Computed values

Task: estimate the AMSET (on r2SCAN's bands) result for NaSi₂N₃ in Cmc2₁, No. 36.
Answer: μ_e in the photovoltaic cell 274.6 cm²/Vs and hole drift mobility in the PV cell 24.9 cm²/Vs

Q: What does AMSET (on r2SCAN's bands) give for ScInS₃ in Cmc2₁, No. 36?
A: The μ_e in the photovoltaic cell is 17.1 cm²/Vs and the hole drift mobility in the PV cell is 34.6 cm²/Vs.

Task: estimate the AMSET (on r2SCAN's bands) result for Ag₂BeSiTe₄ in I4̄, No. 82.
Answer: μ_e in the photovoltaic cell 241.9 cm²/Vs and hole drift mobility in the PV cell 223.2 cm²/Vs

Task: estimate the AMSET (on r2SCAN's bands) result for YInSe₃ in R3m, No. 160.
Answer: μ_e in the photovoltaic cell 120.6 cm²/Vs and hole drift mobility in the PV cell 19.7 cm²/Vs

Q: What does AMSET (on r2SCAN's bands) give for Mg₃ZnTe₄ in P4̄3m, No. 215?
A: The μ_e in the photovoltaic cell is 181.5 cm²/Vs and the hole drift mobility in the PV cell is 24.8 cm²/Vs.

Q: What does AMSET (on r2SCAN's bands) give for Cd2ZnSe2S in Cmc21?
A: The μ_e in the photovoltaic cell is 345.0 cm²/Vs and the hole drift mobility in the PV cell is 19.2 cm²/Vs.

Task: estimate the AMSET (on r2SCAN's bands) result for ScRhTe in F-43m.
Answer: μ_e in the photovoltaic cell 178.3 cm²/Vs and hole drift mobility in the PV cell 300.5 cm²/Vs

Task: estimate the AMSET (on r2SCAN's bands) result for LaSb3Te6 in P21/m.
Answer: μ_e in the photovoltaic cell 61.1 cm²/Vs and hole drift mobility in the PV cell 18.4 cm²/Vs

Q: What does AMSET (on r2SCAN's bands) give for NaSrAsS4 in Ama2 (light: 405, lifetime: 1, gap: G0W0, bands: semilocal)?
A: The μ_e in the photovoltaic cell is 15.6 cm²/Vs and the hole drift mobility in the PV cell is 5.4 cm²/Vs.

Q: What does AMSET (on r2SCAN's bands) give for InSb₃Se₆ in P2₁/m, No. 11?
A: The μ_e in the photovoltaic cell is 101.9 cm²/Vs and the hole drift mobility in the PV cell is 38.5 cm²/Vs.

Task: estimate the AMSET (on r2SCAN's bands) result for Ra₃Bi₂O₆ in I4/mmm, No. 139.
Answer: μ_e in the photovoltaic cell 13.6 cm²/Vs and hole drift mobility in the PV cell 72.6 cm²/Vs

Task: estimate the AMSET (on r2SCAN's bands) result for SrCaMgP₂ in Cmc2₁, No. 36.
Answer: μ_e in the photovoltaic cell 62.3 cm²/Vs and hole drift mobility in the PV cell 38.4 cm²/Vs